DFT results

Ca3Zr2O7 (Cmcm)
functional: HSE06
calculated least direct gap: 5.04 eV

GaSiO3 (I41/a)
functional: HSE06
calculated least direct gap: 4.41 eV
calculated band gap with spin-orbit coupling: 4.39 eV